{"compound": "quartz-type germanium dioxide", "system": "pair made of an O vacancy defect and a Ge vacancy defect, lowest-energy configuration for each charge state", "method": "HSEsol", "remark": "the supercell may bias an open shell's anisotropy; not checked against measurements", "minimum eigenvalue of the elastic dipole tensor P(q = +1), electron chemical potential at the VBM (positive for a defect that expands the host) [eV]": -14.1, "intermediate principal component of the defect elastic dipole in charge state +1, Fermi energy at the valence-band maximum, positive for a defect that expands the host [eV]": 0.4, "P1 in the +1 charge state for EF = Ev (elastic dipole principal values ordered P1 ≥ P2 ≥ P3, positive for dilatation of the crystal) [eV]": 3.2}
{"compound": "zincblende SiGe", "space_group": "F-43m", "system": "Pt-on-Si substitution, atomically ordered alloy, global-minimum geometry for each charge state q", "method": "HSE", "remark": "not checked against measurements", "minimum eigenvalue of the elastic dipole tensor P(q = +1), electron chemical potential at the VBM (positive for a defect that expands the host) [eV]": -2.4, "intermediate principal component of the defect elastic dipole in charge state +1, Fermi energy at the valence-band maximum, positive for a defect that expands the host [eV]": -1.6, "P1 in the +1 charge state for EF = Ev (elastic dipole principal values ordered P1 ≥ P2 ≥ P3, positive for dilatation of the crystal) [eV]": 6.2}